Relaxed structures from a DFT study of interstitial H in amorphous In-Si oxide (In:Si = 14:1)

They can include metastable forms and reference structures, such as a clean host or a free molecule. Learned potentials proposed many of the starting structures, and made any amorphous part.

A periodic cell (HIn56O92Si4, charge +1), relaxed in r2SCAN:
153
Lattice="12.5708 0 0 0 12.5708 0 0 0 12.5708" pbc="T T T"
O 11.159 7.822 0.077
O 1.407 0.374 0.335
O 10.439 0.457 0.301
In 8.645 5.049 0.258
O 12.26 10.416 0.326
O 11.015 5.216 0.516
In 5.188 3.372 0.927
In 2.648 6.504 1.02
O 7.652 1.293 1.078
In 12.103 1.14 1.2
Si 10.975 6.691 1.219
O 6.442 7.335 1.348
O 4.165 10.455 1.264
In 3.175 12.321 1.293
O 1.615 4.762 1.409
O 3.372 2.234 1.498
O 4.556 5.427 1.523
O 9.394 6.785 1.685
O 2.126 8.428 1.664
In 6.782 12.105 1.697
In 8.311 8.642 1.815
O 8.594 4.275 2.152
O 12.061 6.999 2.326
In 11.791 10.308 2.292
Si 5.559 6.414 2.379
O 7.006 10.136 2.509
O 0.429 2.297 2.657
O 6.018 2.7 2.689
O 9.94 9.629 2.716
In 8.193 2.352 2.792
In 2.204 3.45 2.894
In 4.945 9.593 2.935
O 11.957 12.306 2.915
O 10.221 1.921 3.135
O 4.571 7.446 3.172
Si 1.907 8.699 3.235
O 2.605 12.376 3.232
O 5.428 11.99 3.333
O 6.426 5.62 3.503
O 0.527 9.459 3.641
In 8.621 5.675 3.693
O 8.181 0.107 3.848
In 11.529 3.317 3.899
O 8.211 7.759 3.918
O 3.084 9.572 3.929
O 3.808 4.532 4.029
O 1.825 7.236 4.011
In 0.923 0.654 4.152
In 12.461 6.377 4.194
In 10.312 0.086 4.337
O 0.782 4.496 4.37
In 4.099 0.595 4.478
In 5.806 3.764 4.468
O 10.601 5.155 4.462
O 2.527 2.139 4.627
In 7.077 10.987 4.612
In 9.89 8.987 4.7
O 7.872 3.218 4.857
In 3.525 6.572 4.923
H 3.494 4.356 4.962
O 5.584 9.516 5.002
O 10.953 10.771 5.083
O 12.323 2.067 5.401
O 11.399 7.703 5.404
O 5.437 1.841 5.467
In 7.63 1.234 5.729
In 6.913 7.811 5.681
O 8.262 9.673 5.79
In 0.219 9.991 5.761
O 1.003 11.957 5.816
O 8.212 5.973 5.932
In 3.726 9.924 5.946
O 9.698 1.075 6.093
In 1.597 3.422 6.08
O 4.956 7.131 6.264
O 3.778 12.05 6.31
O 2.968 5.07 6.358
O 6.808 12.013 6.395
In 10.307 6.126 6.502
O 1.981 9.014 6.501
O 5.777 4.296 6.605
In 7.892 4.083 6.952
In 11.08 2.179 7.168
In 1.95 0.288 7.446
O 9.988 4.142 7.386
O 2.803 2.262 7.514
In 5.086 2.382 7.492
O 0.167 3.58 7.595
O 9.642 7.867 7.635
O 7.348 2.048 7.696
O 6.939 8.301 7.746
In 4.5 5.68 7.773
O 12.071 6.127 7.795
O 12.24 9.678 7.786
In 5.35 11.753 7.841
In 8.482 9.884 7.902
O 4.222 9.98 8.091
O 12.47 0.857 8.152
O 9.693 11.565 8.191
Si 0.197 4.88 8.56
In 1.967 9.256 8.594
In 11.72 11.479 8.637
O 3.459 7.379 8.84
In 11.42 7.962 8.795
O 4.735 0.83 8.932
O 1.781 5.1 8.877
O 1.683 11.36 8.863
In 8.422 0.539 8.959
In 5.29 8.455 9.018
O 4.701 3.905 9.053
O 7.85 4.685 9.054
In 8.053 6.904 9.086
O 6.993 11.346 9.082
O 10.226 2.049 9.295
In 2.744 3.237 9.459
O 5.95 6.506 9.636
In 9.879 4.24 9.678
O 0.797 7.876 9.691
O 10.053 6.47 9.889
O 8.323 8.97 9.86
O 12.048 4.357 9.965
In 12.17 1.763 10.198
O 1.791 1.564 10.29
In 6.439 3.685 10.348
In 2.376 6.504 10.402
O 7.174 1.693 10.487
O 11.151 9.442 10.464
O 12.104 12.215 10.602
In 1.666 11.927 10.931
O 8.936 12.143 10.865
In 5.325 0.613 10.974
O 5.684 9.112 11.018
O 2.067 9.781 11.101
In 7.421 10.514 11.056
O 2.31 4.269 11.304
In 9.593 8.125 11.328
O 9.139 3.499 11.531
O 4.608 2.477 11.633
O 8.05 6.72 11.672
In 0.302 8.715 11.72
O 3.654 12.031 11.697
In 5.941 6.817 11.807
In 10.598 11.187 11.798
In 8.812 1.439 11.944
O 3.839 7.292 11.956
In 3.926 9.647 11.993
O 1.099 6.7 12.068
O 0.006 2.6 12.171
O 6.423 4.63 12.213
In 0.272 4.703 12.212
In 2.289 2.337 12.27
O 6.316 11.822 12.255
O 8.812 9.737 12.555

A periodic cell (HIn56O92Si4, charge +1), relaxed in HSE06:
153
Lattice="12.5708 0 0 0 12.5708 0 0 0 12.5708" pbc="T T T"
O 11.165 7.808 0.074
O 10.497 0.499 0.223
O 1.404 0.377 0.325
In 8.684 5.028 0.274
O 12.21 10.401 0.342
O 11.029 5.223 0.524
In 5.163 3.403 0.922
In 2.651 6.511 0.983
O 7.742 1.218 1.133
In 12.124 1.143 1.187
Si 10.991 6.695 1.23
O 4.158 10.437 1.258
In 3.151 12.284 1.276
O 1.617 4.79 1.391
O 6.44 7.355 1.365
O 3.349 2.299 1.476
O 4.564 5.452 1.508
O 9.429 6.798 1.739
O 2.139 8.396 1.697
In 6.77 12.085 1.698
In 8.326 8.646 1.824
O 8.615 4.28 2.167
O 12.091 6.992 2.322
In 11.779 10.321 2.312
Si 5.566 6.418 2.383
O 7.001 10.13 2.512
O 0.403 2.311 2.649
O 6.041 2.72 2.65
O 9.944 9.622 2.739
In 8.196 2.362 2.8
In 2.175 3.462 2.872
In 4.947 9.586 2.932
O 11.948 12.32 2.916
O 10.202 1.922 3.181
O 4.58 7.441 3.18
O 2.606 12.418 3.204
Si 1.909 8.695 3.257
O 5.426 11.986 3.331
O 6.431 5.604 3.49
O 0.536 9.479 3.641
In 8.632 5.699 3.687
O 8.189 0.076 3.905
In 11.515 3.32 3.907
O 8.203 7.764 3.939
O 3.091 9.579 3.928
O 3.815 4.508 4.003
In 0.918 0.683 4.132
O 1.812 7.262 4.077
In 12.449 6.377 4.191
In 10.306 0.095 4.356
O 0.771 4.5 4.352
In 4.089 0.578 4.484
In 5.81 3.737 4.452
O 10.597 5.147 4.464
O 2.512 2.147 4.61
In 7.066 10.976 4.625
In 9.881 8.996 4.72
O 7.85 3.176 4.87
H 3.492 4.32 4.923
In 3.534 6.533 4.881
O 5.584 9.502 4.997
O 10.957 10.776 5.08
O 12.318 2.083 5.401
O 11.358 7.676 5.39
O 5.414 1.833 5.459
In 7.635 1.208 5.745
In 6.909 7.798 5.686
O 8.255 9.673 5.81
In 0.23 10.051 5.753
O 1.001 12.004 5.798
O 8.216 5.959 5.936
In 3.741 9.914 5.94
O 9.708 1.072 6.115
In 1.581 3.417 6.061
O 4.962 7.08 6.219
O 2.957 5.044 6.314
O 3.771 12.029 6.309
O 6.759 12.011 6.391
In 10.294 6.124 6.509
O 1.971 9.081 6.503
O 5.776 4.267 6.594
In 7.886 4.069 6.949
In 11.079 2.189 7.175
In 1.943 0.3 7.435
O 9.975 4.142 7.391
O 2.793 2.259 7.511
In 5.088 2.364 7.485
O 0.154 3.599 7.573
O 9.658 7.883 7.646
O 7.346 2.031 7.696
In 4.467 5.639 7.711
O 12.048 6.141 7.811
O 6.936 8.265 7.75
O 12.245 9.735 7.788
In 8.463 9.864 7.92
In 5.334 11.725 7.856
O 12.465 0.856 8.149
O 4.238 9.93 8.083
O 9.652 11.559 8.205
Si 0.173 4.883 8.556
In 1.949 9.324 8.569
In 11.667 11.518 8.612
O 3.529 7.275 8.821
In 11.431 7.988 8.787
O 4.766 0.82 8.928
O 1.755 5.102 8.868
O 1.773 11.398 8.871
In 8.391 0.531 8.979
O 4.691 3.901 9.033
In 5.3 8.412 9.041
O 7.844 4.663 9.05
In 8.065 6.898 9.085
O 6.989 11.336 9.084
O 10.244 2.047 9.301
In 2.725 3.251 9.439
In 9.866 4.228 9.681
O 6.033 6.53 9.726
O 0.839 7.929 9.653
O 10.022 6.463 9.885
O 8.313 8.962 9.875
O 12.029 4.364 9.955
In 12.162 1.746 10.219
O 1.783 1.58 10.283
In 6.423 3.695 10.346
In 2.376 6.512 10.368
O 7.174 1.705 10.501
O 11.148 9.408 10.468
O 12.118 12.187 10.571
In 1.685 11.945 10.92
O 8.931 12.141 10.876
In 5.323 0.627 10.98
O 5.661 9.151 11.006
In 7.412 10.512 11.064
O 2.05 9.814 11.158
O 2.308 4.27 11.283
In 9.59 8.117 11.337
O 9.157 3.487 11.543
O 4.621 2.485 11.635
In 0.291 8.727 11.714
O 3.652 12.074 11.718
O 8.089 6.722 11.78
In 5.976 6.802 11.844
In 10.6 11.193 11.789
O 3.854 7.3 11.946
In 8.806 1.435 11.956
O 1.107 6.712 12.022
In 3.914 9.609 12.001
In 2.299 2.343 12.249
O 0.029 2.612 12.162
O 6.428 4.62 12.21
In 0.283 4.711 12.209
O 6.326 11.845 12.252
O 8.809 9.734 12.555

A periodic cell (HIn56O92Si4, charge +1), relaxed in r2SCAN:
153
Lattice="12.5708 0 0 0 12.5708 0 0 0 12.5708" pbc="T T T"
O 11.151 7.774 0.047
O 10.427 0.473 0.213
In 8.623 5.049 0.209
O 1.36 0.362 0.332
O 12.256 10.397 0.305
O 11.018 5.18 0.553
In 5.152 3.347 0.871
O 7.617 1.284 1.002
In 2.699 6.545 1.046
In 12.026 1.169 1.212
Si 10.953 6.676 1.217
O 6.489 7.29 1.313
O 4.099 10.45 1.261
In 3.14 12.339 1.292
O 3.346 2.185 1.5
O 1.636 4.829 1.516
O 4.594 5.409 1.451
O 9.359 6.763 1.62
In 6.742 12.107 1.631
O 2.094 8.408 1.776
In 8.307 8.636 1.77
O 8.459 4.295 2.097
Si 5.565 6.403 2.333
O 12.02 7.01 2.338
In 11.814 10.315 2.291
O 7.012 10.149 2.443
O 0.446 2.299 2.632
O 5.983 2.677 2.634
In 8.141 2.347 2.733
O 9.981 9.552 2.65
In 2.228 3.409 2.927
In 4.923 9.625 2.919
O 11.924 12.307 2.875
O 10.185 1.971 2.987
O 4.519 7.442 3.048
O 2.575 12.312 3.231
Si 1.914 8.681 3.347
O 5.42 11.977 3.294
O 6.345 5.651 3.549
In 8.57 5.646 3.666
O 0.54 9.488 3.704
O 8.197 0.165 3.838
In 11.525 3.295 3.861
O 8.216 7.743 3.867
O 3.708 4.411 4.041
O 3.111 9.538 4.045
In 0.889 0.591 4.137
In 12.477 6.324 4.171
O 1.823 7.257 4.193
In 10.343 0.233 4.425
In 5.654 3.72 4.42
O 0.75 4.423 4.402
O 10.579 5.143 4.412
In 4.058 0.472 4.52
In 7.158 10.992 4.543
In 9.901 8.964 4.637
O 2.428 2.01 4.721
O 7.778 3.228 4.806
In 3.631 6.339 4.784
O 5.691 9.505 4.904
O 10.893 10.805 5.029
O 11.906 1.699 5.184
O 11.421 7.7 5.379
O 5.352 1.815 5.467
In 6.927 7.802 5.631
In 7.531 1.25 5.685
O 8.291 9.65 5.756
In 0.116 10.021 5.762
O 0.988 11.914 5.847
O 8.212 5.979 5.893
In 1.989 3.625 6.023
In 3.91 9.636 6.008
O 4.853 7.319 6.188
O 9.529 1.038 6.269
O 3.757 11.876 6.299
O 6.765 11.997 6.318
O 2.888 5.415 6.523
In 10.322 6.104 6.455
H 1.887 7.922 6.503
O 5.72 4.36 6.566
O 1.974 8.883 6.608
In 7.861 4.085 6.867
In 11.078 2.177 7.109
O 0.237 3.596 7.244
O 9.979 4.116 7.309
In 1.982 0.323 7.407
O 2.866 2.303 7.537
In 5.092 2.41 7.506
O 9.66 7.826 7.621
O 7.269 2.088 7.673
O 6.933 8.28 7.705
In 4.546 5.775 7.786
O 12.093 6.084 7.753
O 12.282 9.661 7.786
In 5.343 11.744 7.794
In 8.506 9.852 7.862
O 12.493 0.906 8.114
O 4.207 9.947 8.12
O 9.747 11.493 8.178
Si 0.219 4.756 8.386
In 11.771 11.504 8.597
In 8.478 0.524 8.835
In 11.44 7.918 8.782
In 2.017 9.304 8.788
O 1.676 11.395 8.846
O 4.7 0.791 8.905
O 1.756 4.991 8.887
O 3.443 7.429 8.912
O 7.874 4.708 8.963
In 5.334 8.467 9.047
O 7.019 11.313 8.989
O 4.745 3.931 9.064
In 8.078 6.891 9.053
O 10.169 1.996 9.249
In 2.829 3.221 9.542
In 9.883 4.217 9.597
O 5.94 6.494 9.576
O 12.025 4.103 9.713
O 0.787 7.838 9.7
O 8.321 8.944 9.821
O 10.095 6.435 9.878
In 12.156 1.816 10.162
O 1.774 1.573 10.288
In 6.535 3.684 10.276
O 7.138 1.668 10.438
In 2.334 6.441 10.401
O 11.156 9.417 10.447
O 12.096 12.239 10.564
O 8.929 12.129 10.797
In 5.291 0.609 10.94
In 1.634 11.956 10.933
O 5.708 9.119 11.017
In 7.442 10.525 10.998
O 2.066 9.777 11.056
In 9.591 8.108 11.3
O 9.071 3.511 11.442
O 2.303 4.294 11.364
O 4.479 2.428 11.607
O 8.023 6.694 11.577
In 0.285 8.693 11.722
O 3.625 12.005 11.683
In 5.916 6.776 11.784
In 10.602 11.184 11.753
In 8.788 1.426 11.864
O 3.842 7.321 11.955
In 3.949 9.693 11.961
O 6.391 4.596 12.14
O 1.116 6.709 12.107
O 12.565 2.631 12.178
O 6.275 11.789 12.194
In 2.242 2.305 12.284
In 0.334 4.709 12.382
O 8.816 9.729 12.506

A periodic cell (HIn56O92Si4, charge +1), relaxed in HSE06:
153
Lattice="12.5708 0 0 0 12.5708 0 0 0 12.5708" pbc="T T T"
O 11.156 7.761 0.029
O 10.496 0.513 0.164
In 8.621 5.047 0.209
O 1.393 0.356 0.308
O 12.221 10.374 0.329
O 11.033 5.183 0.531
In 5.12 3.378 0.885
In 2.703 6.549 1.013
O 7.698 1.229 1.054
In 12.089 1.159 1.188
Si 10.955 6.67 1.204
O 6.475 7.306 1.312
O 4.066 10.386 1.253
In 3.125 12.266 1.278
O 4.59 5.442 1.435
O 3.318 2.268 1.497
O 1.633 4.863 1.512
O 9.363 6.766 1.605
In 6.762 12.095 1.659
O 2.084 8.349 1.824
In 8.307 8.633 1.783
O 8.497 4.298 2.096
Si 5.567 6.409 2.336
O 12.01 6.99 2.337
In 11.799 10.323 2.317
O 7.003 10.136 2.466
O 0.425 2.325 2.627
O 5.995 2.695 2.613
In 8.139 2.368 2.744
O 9.984 9.531 2.663
In 2.214 3.448 2.925
In 4.927 9.601 2.916
O 11.943 12.32 2.862
O 10.155 1.969 3.049
O 4.546 7.44 3.09
O 2.583 12.378 3.206
O 5.398 11.97 3.275
Si 1.906 8.666 3.379
O 6.369 5.62 3.509
In 8.578 5.651 3.663
O 0.531 9.481 3.718
O 8.182 0.122 3.87
In 11.515 3.291 3.873
O 8.212 7.734 3.882
O 3.73 4.436 4.011
O 3.1 9.564 4.02
In 0.891 0.631 4.124
In 12.463 6.327 4.17
O 1.82 7.28 4.285
In 10.334 0.247 4.417
In 5.658 3.715 4.416
O 0.745 4.438 4.406
O 10.575 5.125 4.412
In 4.064 0.515 4.492
In 9.891 8.964 4.646
In 7.134 10.973 4.566
O 2.423 2.045 4.706
O 7.762 3.195 4.815
In 3.64 6.329 4.814
O 5.649 9.501 4.93
O 10.89 10.816 4.994
O 11.914 1.708 5.19
O 11.372 7.664 5.366
O 5.352 1.817 5.46
In 6.928 7.793 5.647
In 7.539 1.227 5.696
O 8.285 9.644 5.766
In 0.106 10.092 5.757
O 1.019 11.945 5.817
O 8.216 5.954 5.894
In 1.971 3.621 6.029
In 3.857 9.822 5.963
O 4.943 7.188 6.193
O 9.541 1.038 6.252
O 3.761 11.957 6.299
O 6.732 11.993 6.316
H 1.893 8.04 6.375
O 2.939 5.353 6.542
In 10.302 6.092 6.458
O 5.744 4.299 6.582
O 1.978 8.978 6.59
In 7.866 4.058 6.87
In 11.07 2.163 7.115
O 0.228 3.59 7.245
O 9.968 4.099 7.321
In 1.96 0.334 7.409
O 2.861 2.289 7.539
In 5.096 2.387 7.506
O 9.659 7.825 7.629
O 7.277 2.053 7.68
O 6.95 8.274 7.719
In 4.603 5.735 7.777
O 12.058 6.072 7.762
O 12.248 9.691 7.76
In 5.361 11.753 7.822
In 8.508 9.838 7.878
O 12.479 0.884 8.117
O 4.24 9.958 8.065
O 9.724 11.492 8.197
Si 0.185 4.747 8.386
In 11.737 11.501 8.61
In 11.427 7.926 8.772
In 2.033 9.299 8.776
O 1.719 11.385 8.828
In 8.47 0.517 8.879
O 4.735 0.791 8.927
O 1.716 4.998 8.889
O 3.427 7.464 8.913
O 7.862 4.697 8.971
In 5.325 8.462 9.013
O 7.032 11.323 9.011
O 4.742 3.903 9.071
In 8.071 6.887 9.069
O 10.174 1.977 9.264
In 2.803 3.241 9.513
In 9.867 4.207 9.603
O 5.924 6.496 9.563
O 11.998 4.08 9.7
O 0.77 7.869 9.677
O 8.32 8.941 9.835
O 10.069 6.434 9.876
In 12.156 1.803 10.174
O 1.781 1.58 10.273
In 6.531 3.669 10.284
In 2.313 6.457 10.367
O 7.151 1.668 10.47
O 11.145 9.416 10.451
O 12.127 12.221 10.554
O 8.934 12.121 10.836
In 1.669 11.962 10.895
In 5.307 0.604 10.964
O 5.686 9.143 10.969
In 7.439 10.518 11.013
O 2.058 9.781 11.057
O 2.312 4.295 11.343
In 9.581 8.104 11.308
O 9.069 3.509 11.454
O 4.499 2.402 11.645
O 8.011 6.686 11.585
In 0.269 8.702 11.706
O 3.638 11.99 11.689
In 5.911 6.761 11.781
In 10.618 11.194 11.757
In 8.801 1.426 11.893
O 3.854 7.326 11.942
In 3.946 9.666 11.941
O 6.374 4.593 12.132
O 1.125 6.716 12.073
O 0.038 2.635 12.167
O 6.29 11.792 12.22
In 2.278 2.304 12.263
In 0.354 4.709 12.394
O 8.797 9.705 12.516

A periodic cell (HIn56O92Si4, charge -1), relaxed in r2SCAN:
153
Lattice="12.5708 0 0 0 12.5708 0 0 0 12.5708" pbc="T T T"
O 11.08 7.946 0.133
O 10.444 0.421 0.241
In 8.651 4.986 0.2
O 10.938 5.373 0.242
O 1.356 0.362 0.341
O 12.263 10.432 0.327
In 5.208 3.358 0.928
O 7.584 1.195 1.045
In 2.699 6.479 1.021
Si 10.955 6.722 1.18
In 12.014 1.132 1.268
O 4.263 10.513 1.269
In 3.146 12.356 1.296
O 1.667 4.74 1.445
O 6.469 7.355 1.367
O 3.404 2.192 1.475
O 4.619 5.432 1.472
In 6.661 12.005 1.59
O 2.216 8.415 1.66
O 9.408 6.735 1.754
In 8.328 8.61 1.756
O 8.539 4.169 2.062
H 11.465 4.418 2.342
O 12.104 6.924 2.251
In 11.749 10.298 2.3
Si 5.594 6.401 2.378
O 7.027 10.098 2.495
O 0.604 2.169 2.631
O 6.016 2.672 2.698
O 9.946 9.497 2.737
In 8.161 2.246 2.771
In 4.949 9.546 2.94
O 11.962 12.265 2.911
O 10.204 1.818 2.972
In 2.269 3.437 2.973
O 4.592 7.411 3.173
Si 1.932 8.652 3.236
O 2.641 12.334 3.246
O 5.473 11.999 3.331
O 6.47 5.599 3.49
In 8.676 5.58 3.562
O 0.558 9.449 3.588
In 11.544 3.313 3.683
O 8.215 0.194 3.924
O 3.1 9.533 3.943
O 3.778 4.484 4.008
O 1.83 7.188 3.991
In 12.437 6.289 4.149
O 8.289 7.593 4.096
In 0.93 0.61 4.15
O 0.817 4.443 4.444
In 10.398 0.215 4.468
In 4.115 0.548 4.503
In 5.701 3.772 4.466
O 10.478 5.235 4.644
In 7.117 11.04 4.567
O 2.486 2.041 4.749
In 9.925 8.955 4.759
O 7.841 3.321 4.87
In 3.533 6.373 4.883
O 5.623 9.554 4.968
O 11.937 1.822 5.149
O 10.979 10.779 5.064
O 11.534 7.741 5.38
O 5.412 1.846 5.483
In 7.583 1.285 5.73
In 6.894 7.851 5.694
O 8.276 9.729 5.728
In 0.238 9.937 5.73
O 0.964 11.95 5.852
In 3.787 9.79 5.968
In 1.931 3.615 6.07
O 4.925 7.206 6.209
O 9.587 1.057 6.282
O 3.775 11.986 6.298
O 6.791 12.032 6.366
In 10.302 6.181 6.544
O 1.994 9.015 6.526
O 5.735 4.32 6.615
O 2.932 5.326 6.585
O 8.104 6.162 6.65
In 7.857 4.075 7.002
In 11.095 2.254 7.088
O 0.215 3.654 7.329
In 2.001 0.329 7.4
O 9.973 4.131 7.403
In 5.077 2.421 7.52
O 9.778 8.097 7.52
O 2.847 2.311 7.569
O 7.272 2.062 7.711
O 6.877 8.508 7.7
In 4.585 5.779 7.812
O 12.052 6.138 7.83
O 12.332 9.744 7.806
In 5.359 11.758 7.812
In 8.504 9.94 7.853
O 12.52 0.977 8.108
O 4.202 10.009 8.129
O 9.753 11.556 8.2
Si 0.175 4.817 8.464
In 11.792 11.591 8.529
In 1.981 9.317 8.611
In 8.044 6.897 8.786
In 11.464 8.033 8.762
In 8.482 0.557 8.899
O 4.707 0.814 8.921
O 1.713 5.052 8.945
O 3.469 7.437 8.907
O 1.719 11.439 8.868
O 7.02 11.362 9.037
O 4.699 3.951 9.088
O 7.802 4.599 9.127
In 5.306 8.524 9.061
O 10.191 1.994 9.265
In 2.776 3.258 9.544
O 6.002 6.564 9.542
In 9.828 4.199 9.654
O 9.964 6.468 9.737
O 0.805 7.913 9.707
O 11.995 4.166 9.802
O 8.306 8.922 9.797
In 12.14 1.823 10.193
O 1.769 1.61 10.349
In 6.414 3.6 10.377
In 2.334 6.515 10.393
O 7.186 1.623 10.467
O 11.15 9.403 10.466
O 12.103 12.242 10.54
O 8.949 12.097 10.826
In 5.311 0.595 10.944
In 1.651 11.964 10.939
In 7.458 10.487 10.99
O 5.693 9.098 11.064
O 2.069 9.806 11.125
In 9.573 8.069 11.241
O 2.297 4.277 11.38
O 9.172 3.416 11.527
O 4.689 2.499 11.596
In 0.287 8.723 11.741
In 10.623 11.165 11.735
O 3.634 12.062 11.723
O 8.073 6.729 11.784
In 5.979 6.807 11.774
In 8.787 1.368 11.933
O 3.861 7.274 11.944
In 3.921 9.636 12.031
O 1.091 6.712 12.096
O 12.522 2.63 12.222
O 6.44 4.631 12.197
O 6.294 11.76 12.152
In 0.281 4.714 12.35
In 2.176 2.347 12.355
O 8.8 9.706 12.513

A periodic cell (HIn56O92Si4, charge -1), relaxed in HSE06:
153
Lattice="12.5708 0 0 0 12.5708 0 0 0 12.5708" pbc="T T T"
O 11.092 7.898 0.089
O 10.482 0.452 0.19
In 8.67 4.972 0.205
O 10.96 5.346 0.288
O 1.315 0.344 0.355
O 12.19 10.398 0.353
In 5.19 3.397 0.931
In 2.688 6.442 0.994
O 7.651 1.151 1.082
Si 10.964 6.719 1.182
O 4.243 10.48 1.24
In 12.023 1.128 1.266
In 3.122 12.323 1.278
O 3.376 2.275 1.444
O 6.461 7.374 1.362
O 1.624 4.767 1.454
O 4.614 5.458 1.468
In 6.668 12.003 1.592
O 2.255 8.369 1.66
In 8.336 8.625 1.729
O 9.421 6.759 1.764
O 8.566 4.178 2.071
O 12.1 6.954 2.259
In 11.728 10.309 2.336
H 11.435 4.48 2.421
Si 5.601 6.412 2.378
O 7.029 10.097 2.489
O 0.587 2.188 2.628
O 6.03 2.692 2.67
O 9.934 9.488 2.748
In 8.163 2.262 2.78
In 4.963 9.55 2.929
O 11.96 12.279 2.913
O 10.193 1.826 2.996
In 2.259 3.456 2.964
O 4.621 7.42 3.192
Si 1.95 8.64 3.229
O 2.654 12.392 3.221
O 5.467 11.99 3.317
O 6.489 5.586 3.458
In 8.699 5.606 3.543
O 0.583 9.455 3.561
In 11.544 3.311 3.691
O 8.213 0.176 3.948
O 3.11 9.551 3.909
O 3.796 4.486 3.98
O 1.839 7.199 4.015
In 0.932 0.636 4.14
In 12.425 6.296 4.146
O 8.291 7.577 4.148
O 0.82 4.462 4.449
In 10.393 0.226 4.464
In 4.118 0.557 4.499
In 5.709 3.764 4.455
In 7.109 11.034 4.576
O 2.478 2.062 4.737
O 10.46 5.264 4.675
In 9.914 8.954 4.769
O 7.823 3.284 4.882
In 3.54 6.352 4.876
O 5.615 9.549 4.966
O 10.987 10.777 5.021
O 11.941 1.835 5.152
O 11.533 7.753 5.372
O 5.399 1.848 5.476
In 7.586 1.266 5.74
In 6.889 7.846 5.709
O 8.273 9.736 5.74
In 0.238 9.965 5.702
O 0.985 11.964 5.823
In 3.777 9.854 5.925
In 1.913 3.609 6.07
O 4.962 7.13 6.189
O 9.6 1.053 6.266
O 3.772 12.004 6.294
O 6.746 12.034 6.354
O 1.999 9.064 6.489
O 5.747 4.29 6.618
O 2.945 5.295 6.573
In 10.289 6.186 6.565
O 8.114 6.149 6.707
In 7.856 4.056 7.011
In 11.088 2.245 7.089
O 0.203 3.655 7.33
In 1.979 0.325 7.398
O 9.965 4.11 7.415
In 5.076 2.407 7.516
O 9.806 8.12 7.522
O 2.834 2.295 7.571
O 7.278 2.037 7.706
O 6.877 8.488 7.709
In 4.595 5.748 7.793
O 12.347 9.799 7.788
In 5.352 11.751 7.825
O 12.033 6.145 7.852
In 8.491 9.92 7.868
O 12.504 0.95 8.1
O 4.221 9.981 8.087
O 9.713 11.553 8.206
Si 0.143 4.809 8.468
In 1.998 9.361 8.548
In 11.735 11.603 8.528
In 11.489 8.071 8.738
In 8.035 6.878 8.797
In 8.458 0.548 8.929
O 4.748 0.815 8.927
O 3.498 7.4 8.891
O 1.814 11.447 8.888
O 1.679 5.051 8.953
O 7.011 11.344 9.042
O 4.679 3.939 9.078
O 7.784 4.556 9.139
In 5.308 8.51 9.064
O 10.197 1.968 9.276
In 2.753 3.266 9.53
O 6.024 6.565 9.566
In 9.808 4.176 9.652
O 9.929 6.453 9.722
O 0.849 7.996 9.676
O 11.967 4.155 9.795
O 8.288 8.916 9.807
In 12.123 1.799 10.208
O 1.742 1.621 10.331
In 2.313 6.534 10.345
In 6.397 3.595 10.396
O 7.214 1.621 10.473
O 11.15 9.385 10.455
O 12.124 12.21 10.522
O 8.944 12.079 10.845
In 1.682 11.975 10.938
In 5.331 0.622 10.959
In 7.438 10.479 10.999
O 5.657 9.086 11.066
In 9.574 8.06 11.222
O 2.073 9.851 11.249
O 2.288 4.243 11.383
O 9.184 3.408 11.537
O 4.792 2.545 11.596
In 0.277 8.742 11.737
In 10.624 11.171 11.733
O 8.104 6.73 11.83
In 6.018 6.789 11.771
O 3.605 12.298 11.778
In 8.79 1.363 11.944
O 3.867 7.227 11.937
O 1.097 6.713 12.043
In 3.88 9.429 12.117
O 12.524 2.628 12.213
O 6.46 4.654 12.204
O 6.297 11.771 12.157
In 2.156 2.305 12.339
In 0.289 4.704 12.338
O 8.796 9.691 12.498
